Compound; Symmetry; System; Theory; Result
trigonal CaAl2Si2; #164; (0001) face; r2SCAN; surface energy 0.91 J/m2
orthorhombic KAg2TaSe4; #40; -; G0W0 with spin-orbit coupling; calculated band gap 2.83 eV
monoclinic Pd8AuBi2; #12; -; r2SCAN+rVV10; volume 16.8 Å³/atom
trigonal BaRuTeO6; #149; -; r2SCAN; "density 5.53 g/cm³; energy above competing phases -12 meV/atom; cohesive energy 4.78 eV/atom"